Simulation summary

Crystal  Case  Method  Remark  Harmonic O-H stretch wavenumber [cm-1]  O-H bond length [Å]  Bader charge of H [e]
interstitial H in amorphous Sn-Zn oxide (Sn:Zn = 1:1)  charge -1, as a hydroxyl whose O is bonded to Zn at 1.90 Å, Sn at 2.19 Å, with the next O 1.8 Å from H  r2SCAN  a learned potential made the glass; this method's wavenumbers just missed their lab check  3464  0.976  0.60
H interstitial in amorphous In-Ga-Sn-O (In:Ga:Sn = 4:1:1)  charge -1, as a hydroxyl whose O is bonded to Sn at 2.18 Å, In at 2.28 Å, In at 2.58 Å, with the next O 2.12 Å from H  r2SCAN  a learned potential made the glass; this method's wavenumbers just missed their lab check  3647  0.971  0.59
interstitial H in amorphous In-Ge oxide (In:Ge = 5:1)  charge -1, as a hydroxyl whose O is bonded to In at 2.21 Å, In at 2.21 Å, In at 2.27 Å, with the next O 1.48 Å from H  r2SCAN  a learned potential made the glass; this method's wavenumbers just missed their lab check  2339  1.038  0.62
interstitial H in amorphous In2O3 (in cells of 150 atoms)  charge -1, as a hydroxyl whose O is bonded to In at 2.12 Å, In at 2.16 Å, In at 2.31 Å, with the next O 1.93 Å from H  r2SCAN  a learned potential made the glass; this method's wavenumbers just missed their lab check  3467  0.977  0.59
H interstitial defect in a-In-Ga-Sn-Zn-O (In:Ga:Sn:Zn = 2:1:1:2 at.)  charge +1, as a hydroxyl whose O is bonded to Sn at 2.08 Å, In at 2.13 Å, with the next O 1.58 Å from H  r2SCAN  a learned potential made the glass; this method's wavenumbers just missed their lab check  2959  1.002  0.62
H interstitial in amorphous In-Ga-Mg-O (In:Ga:Mg = 1:1:1)  charge -1, as a hydroxyl whose O is bonded to Ga at 2.01 Å, In at 2.18 Å, with the next O 2.44 Å from H  r2SCAN  a learned potential made the glass; this method's wavenumbers just missed their lab check  3819  0.961  0.55
H_i defect in amorphous In-Mg oxide, cation ratio In:Mg = 5:1  charge -1, as a hydroxyl whose O is bonded to In at 2.15 Å, In at 2.16 Å, In at 2.26 Å, with the next O 1.48 Å from H  r2SCAN  a learned potential made the glass; this method's wavenumbers just missed their lab check  2745  1.010  0.62
H_i defect in amorphous In-Ta oxide, cation ratio In:Ta = 5:1  charge +1, as a hydroxyl whose O is bonded to In at 2.18 Å, In at 2.26 Å, In at 2.40 Å, with the next O 1.94 Å from H  r2SCAN  a learned potential made the glass; this method's wavenumbers just missed their lab check  3440  0.983  0.61
H_i defect in amorphous Sn-Zn oxide, cation ratio Sn:Zn = 1:2  charge -1, as a hydroxyl whose O is bonded to Zn at 1.97 Å, Zn at 1.98 Å, Sn at 2.38 Å, with the next O 1.46 Å from H  r2SCAN  a learned potential made the glass; this method's wavenumbers just missed their lab check  2638  1.019  0.63
H interstitial in amorphous In-Al-Zn-O (In:Al:Zn = 3:1:2)  charge -1, as a hydroxyl whose O is bonded to In at 2.14 Å, Zn at 2.15 Å, In at 2.39 Å, with the next O 2.43 Å from H  r2SCAN  a learned potential made the glass; this method's wavenumbers just missed their lab check  3624  0.973  0.58
interstitial H in amorphous In-Ti oxide (In:Ti = 5:1)  charge +1, as a hydroxyl whose O is bonded to Ti at 2.11 Å, In at 2.22 Å, In at 2.32 Å, with the next O 1.58 Å from H  r2SCAN  a learned potential made the glass; this method's wavenumbers just missed their lab check  3012  0.999  0.61
H interstitial in amorphous In-W-Zn-O (In:W:Zn = 3:1:2)  charge -1, as a hydroxyl whose O is bonded to In at 2.13 Å, Zn at 2.14 Å, In at 2.24 Å, with the next O 1.54 Å from H  r2SCAN  a learned potential made the glass; this method's wavenumbers just missed their lab check  2727  1.014  0.62